Computed values

compound  system  method  remark  result
the aqueous cleavage of the Sn-O bond of Sn(OH)3-OGa(OH)2(H2O) (a cluster model of an oxide of In, Ga, Zn or Sn, such as IGZO or ITO) by H2O2 (keeping its O-O bond)  3 further explicit waters, etchant at 1 mol/L, a path on which the metal first binds the new group  ωB97M-V/SMD//B3LYP-D4  this method missed its lab check; includes the metal's uptake of water; the metal may hold too few waters; forms with a further bridge, which can be much lower, were left out  electronic energy of the first transition state (Sn-O bond formation) relative to the separated reactants -122.4 kJ/mol; ΔEel(INT1, bond intact, new non-aqua ligand on the metal) vs. separated reactants -139.4 kJ/mol; electronic energy ΔE of the second TS (transfer of H) measured from the separated reactants -128.2 kJ/mol
Si-H bond cleavage in SiH(SiH3)(OH)-H (Si cluster model) by aqueous F⁻  extra explicit waters: 3, etchant: 1 M, mechanism: associative  ωB97M-V/SMD//B3LYP-D4  this method missed its lab check; no saddle was found, so a constrained structure stands in for it  electronic energy of the first transition state (Si-F bond formation) relative to the separated reactants -16.4 kJ/mol
the aqueous cleavage of the Si-P bond of SiF3-PH2 (a cluster model of phosphorus-doped silicon) by F⁻  3 further explicit waters, etchant at 1 mol/L, associative path  ωB97M-V/SMD//B3LYP-D4  this method missed its lab check; no saddle was found, so a constrained structure stands in for it  electronic energy of the first transition state (Si-F bond formation) relative to the separated reactants -24.0 kJ/mol
B-O bond cleavage in BF2-OSi(OH)3 (a borosilicate glass cluster model) by F⁻ in aqueous solution  extra explicit waters: 3, etchant: 1 M, mechanism: associative  ωB97M-V/SMD//B3LYP-D4  this method missed its lab check; no saddle was found, so a constrained structure stands in for it  electronic energy of the first transition state (B–O bond formation with hydrogen transfer) with respect to the isolated reactants -67.1 kJ/mol
the aqueous cleavage of the Si-C bond of SiF3-CH2CH2SiH3 (a cluster model of SiC or SiCO) by OH⁻  3 further explicit waters, etchant at 1 mol/L, associative path  ωB97M-V/SMD//B3LYP-D4  this method missed its lab check; no saddle was found, so a constrained structure stands in for it  electronic energy of the first transition state (Si–O bond formation with hydrogen transfer) with respect to the isolated reactants -18.9 kJ/mol
aqueous Ge-Ge bond cleavage of Ge(OH)-Ge by OH⁻, ten-atom germanium cage capped with H, corner site, as on the (111) face (cluster model)  3 extra explicit H2O, [etchant] = 1 M, direct route, no adduct  ωB97M-V/SMD//B3LYP-D4  this method missed its lab check; the vibrations don't confirm a saddle  electronic energy of the first transition state relative to the separated reactants (Ge-O forms and Ge-Ge breaks) -5.0 kJ/mol
H3PO4-mediated Si–N bond cleavage in the Si(NH2)2(OH)-NHSiH3 cluster model of SiN_x in water  1 extra explicit H2O, etchant concentration 1 mol/L, stepwise via adduct  ωB97M-V/SMD//B3LYP-D4  this method missed its lab check; the vibrations don't confirm a saddle  electronic energy of the first transition state (Si–O bond formation with hydrogen transfer) with respect to the isolated reactants -68.6 kJ/mol
wet chemical oxidation of the In-As bond in InAs (cluster model In(OH)2(H2O)-AsH2) by aqueous Cl2  stepwise oxidative pathway, 1 M etchant, 3 added explicit waters  ωB97M-V/SMD//B3LYP-D4  this method missed its lab check; no saddle was found, so a constrained structure stands in for it; includes the metal's uptake of water; the metal may hold too few waters  electronic energy of the first transition state relative to the separated reactants (In-Cl forms, As-Cl forms and Cl-Cl breaks) -63.6 kJ/mol; Eel(TS2, As–O forming) − Eel(separated reactants) -336.0 kJ/mol; TS3 electronic energy (In-As bond breaks, vs. free reactants) -336.0 kJ/mol
Si–H bond-breaking reaction of the model silicon cluster Si(SiH3)3-H with OH⁻ in water  no additional explicit H2O molecules, 1 mol/L etchant, associative route  ωB97M-V/SMD//B3LYP-D4  this method missed its lab check; no saddle was found, so a constrained structure stands in for it; with so few waters the separated reactants lie too high, so the etchant seems too reactive  electronic energy of the first transition state (Si-O bond formation) relative to the separated reactants -6.5 kJ/mol
aqueous cleavage of the Si-H bond of Si(OH)-H on an edge of a ten-atom cage cut from silicon and capped with H, as on a (100) face (a cluster model of silicon) by F⁻ with NH4⁺  with 3 extra water molecules treated explicitly, 1 mol L⁻¹ preassembled etchant, via an associative pathway  ωB97M-V/SMD//B3LYP-D4  this method missed its lab check; the vibrations don't confirm a saddle  electronic energy of the first transition state (Si-F bond formation) relative to the separated reactants -28.4 kJ/mol